{"compound": "Sc3IrZn2", "space_group": "P-3m1", "system": "(01-11) surface", "method": "DFT (r2SCAN)", "work function [eV]": 3.34}